Simulation summary

crystal & symmetry & system & functional & remark & surface energy per unit area [J m⁻²] \\
\hline
ZrTa3N4 & Pm-3m & (100) surface & DFT-r2SCAN & - & 1.3 \\
NaB$_{6}$ & #221 & (111) surface plane & DFT-PBEsol & - & 1.6 \\
Na$_{2}$Ni$_{3}$O$_{6}$ & #12 & (131) surface plane & r2SCAN+U & - & 0.7 \\
Ba4InBi4 & P-43n & (111) surface & DFT-r2SCAN & perhaps lowered by a distortion & 0.5 \\
Hf$_{6}$PtAl$_{2}$ & #189 & (0001) surface plane & DFT-r2SCAN & - & 2.1 \\
K2NiF4-type CaNdAlO$_{4}$ & #107 & (101) surface plane & DFT-r2SCAN & - & 1.6 \\
La2MgSb4 & P-4m2 & (110) surface & r2SCAN+rVV10 & - & 0.8 \\
normal spinel magnesium indium sulfide & - & (210) surface plane & r2SCAN+rVV10 & - & 0.7 \\
CsDyO$_{2}$ & #194 & (0001) surface plane, alternative termination & DFT-r2SCAN & may be polar & 1.8 \\
W$_{3}$B & #63 & (021) surface plane & DFT-r2SCAN & - & 3.2 \\
tetragonal yttrium oxyfluoride & - & (201) surface plane & DFT-r2SCAN & - & 1.0 \\
TlTiSbO$_{6}$ & #149 & (2$\bar{1}$$\bar{1}$2) surface plane & r2SCAN+U+rVV10 & - & 1.2 \\